Calculated properties

Q: What does harmonic transition-state theory on optB88-vdW//rev-vdW-DF2 give for the reaction Ti(NH2)CpCl2* + H* → Ti(NH2)CpCl* + HCl* on N/Ti-terminated TiN(100) (remark: the same calculation in rev-vdW-DF2 missed its lab check on barriers; only an estimate, as no saddle converged; a reactant or product has no intact minimum)?
A: The log10 of the forward rate constant in s⁻¹ at 200 °C, per site at unit coverages is -14.6, the log10 of the forward rate constant in s⁻¹ at 300 °C, per site at unit coverages is -9.5 and the log10 of the forward rate constant in s⁻¹ at 400 °C, per site at unit coverages is -5.9.